Compound  Space group  Method  Shear modulus (Hill average) [GPa]  Young's modulus (Hill average) [GPa]  Elastic constant C11 [GPa]  Elastic constant C12 [GPa]  Elastic constant C44 [GPa]
GeSnO3  Pm-3m, No. 221  DFT-PBEsol  73.84  191.5  304.8  82.77  55.90